Computed values

formula & symmetry & system & theory & result & measured \\
\hline
monoclinic Sn$_2$GeSi$_3$N$_8$ & Pm, #6 & biaxial ε$_∥$ = -2%, (010) plane & PET-OMat-S (machine-learned potential) & V/N 12 Å3/atom & - \\
tetragonal La$_2$ScAlO$_6$ & P4/mmm, #123 & at 2.5 GPa & SevenNet-l3i5 (machine-learned potential) & V/N 12 Å3/atom & - \\
3C-gallium monophosphide & - & - & PBE & static k value 13 & static permittivity 11.1 (zincblende, 298 K) \\
orthorhombic PtCu & Cmmm, #65 & - & PBEsol & mean Fermi speed 7.148 10⁵ m/s & - \\
orthorhombic GdTi$_2$F$_{11}$ & Ibam, #72 & - & PBE+U & E$_f$ -3.9 eV atom⁻¹ & - \\
cubic PbGa & Pm$\bar{3}$m, #221 & - & optB86b-vdW & E$_f$ 0.1 eV atom⁻¹ & - \\
rock-salt lithium iodide & - & - & PBEsol & relative permittivity ε$_r$ (electronic contribution, averaged over directions) 4.349; directionally averaged long-wavelength refractive index 2.085; n$_e$ − n$_o$ 0.000 & electronic permittivity 3.8, refractive index 1.96 (at 470 nm, Eu-activated) \\
Ge3C & P-4m2 & - & vdW-DF-cx & E$_f$ 0.5 eV atom⁻¹ & - \\
tetragonal TaNbC$_2$ & P4/mmm, #123 & - & PET-OMat-S (machine-learned potential) & C44 130.0 GPa; ν$_{VRH}$ 0.266; v$_L$ (polycrystal) 6.919 km/s; transverse wave speed c$_T$ in a polycrystalline solid 3.908 km/s; elastic-constant Debye temperature T$_D$ 576.3 K & - \\
trigonal SnGeSi$_4$ & P3m1, #156 & [1$\bar{1}$00] axis strained uniaxially by -1.5% & MACE-MPA-0 (machine-learned potential) & V/N 23 Å3/atom & - \\
rutile vanadium(IV) oxide & P4$_2$/mnm, #136 & ferromagnetic (101) sheets with alternating magnetization & PBE & DOS within ~0.4 eV of E$_F$ 0.780 states/eV per atom; maximum atom-resolved spin moment 0.533 Bohr magnetons; energy relative to the ferromagnetically initialized configuration 97.70 meV per V atom & - \\
rhombohedral ScAlN$_2$ & R$\bar{3}$m, #166 & - & r²SCANh & calculated E$_g$ (direct) 3.801 eV & - \\